Simulation summary

With DFT-HSE06, we obtain for monoclinic La4N2Te3 (C2/m) a calculated direct band gap of 1.91 eV.